DFT results

1. monoclinic Ag1 F6 S16 Sb1 [C2/c, no. 15], under 1.5 GPa pressure: DD-r2SCANH theoretical band gap 4.18 eV
2. NbPdSi [Pnma], +2.4% biaxial strain in the (010) plane: HSEsol+SOC theoretical band gap 0.00 eV
3. Ca2CuF8 [C2/m], +2% biaxial strain in the (010) plane: AM05 theoretical band gap 0.00 eV
4. rhombohedral perovskite LaCuO₃, under biaxial strain of +0.5% in the (0001) plane: HSE06 theoretical band gap 0.00 eV